First-principles data

HSE predicts that the (001) surface of Au6Cu5 in Immm (11.8 Å film) has a calculated band gap of 0.00 eV. r²SCAN predicts that the Ru_Ir defect in IrP₂ in P2₁/c (1 in 12) has a lattice constant a of 5.760 Å, a lattice constant b of 5.809 Å, a lattice constant c of 5.866 Å, a mean distance from the doped site to its 6 nearest neighbours of 2.353 Å and a change in volume per atom of -0.104 %. r²SCAN predicts that a neutral Al-on-Ni antisite (site 1 of 3) in Ru2CoNi3Al6 in P3m1 (36-atom cell) has a mean outward shift of the defect site's first shell of neighbours of 0.105 Å and a largest shift of a host atom of 0.122 Å. DFT-LDA predicts that Cu₅Sb in C2/m has a density of states within about 0.2 eV of the Fermi level of 0.261 states/eV per atom. HISS predicts that CoB in Cmcm has a calculated band gap of 0.00 eV. Measurements on CoB (Pnma) find a band gap of 0 eV (a metal, no gap). optB88-vdW gives the (010) surface of CsSnFBr2 in P21/m (8.7 Å film) (remark: doubtful: the cells may differ in a second way, such as a distortion that only some of them made, so their differences needn't come from the stated change) an ionization energy of 5.55 eV. HSE predicts that stannite-type Cu₂CdGeTe₄ has a calculated gap between filled and empty levels of 0.709 eV. HSE gives the (112̄0) surface of YNi₄ZnSn₂ in R3̄m (10.5 Å film) a density of states within about 0.2 eV of the Fermi level of 0.404 states/eV per atom. optPBE-vdW predicts that the (001) surface of Nb₂B₃ in Cmcm (6.2 Å film) has a density of states within about 0.2 eV of the Fermi level of 0.388 states/eV per atom. r²SCAN gives the neutral Vac_Al defect (site 1 of 4) in ScAl₂N₃ in P3m1 (48-atom cell, from the pure elements) (remark: doubtful) a formation energy of 9.22 eV. SCAN+rVV10 predicts that the Zn_In defect in Ni₃InSnS₂ in R3̄m (1 in 4) has a density of states within about 0.4 eV of the Fermi level of 0.429 states/eV per atom. vdW-DF2 predicts that the (100) surface of BeZn3S4 in I-42m (13.1 Å film) has an ionization energy of 6.71 eV.